DFT results

Within HSE06@PBE, a (100) slab of HfO$_2$ (Pca2$_1$) (thickness t = 10.4 Å) is found to have an ionization potential of 8.41 eV. MgZn$_3$Cd$_2$O$_6$ (Cm) was studied in SevenNet-0 (machine-learned potential), where its formation energy equals -1.51 eV per atom.